We ran ωB97M(2)//PBE0-D3(BJ) on the gas-phase reaction SnMe(NMe2)3 → SnHMe(NMe2)2 + MeN=CH2 (remark: not checked against measurements) and found that its reaction enthalpy at 298 K is 102.2 kJ/mol.